Simulation summary

* rubidium metaborate (space group R-3c, rhombohedral): r²SCAN shifted to the HSE06 gap direct absorption onset at α = 1 μm⁻¹ 6.44 eV, calculated E_onset − Eg 0.71 eV, direct absorption onset at α = 10 μm⁻¹ 8.36 eV, absorption coefficient at 589 nm from direct transitions 0.00 per μm, maximum theoretical PV efficiency for a 0.5-micrometer-thick absorber (direct absorption only) 0.0 %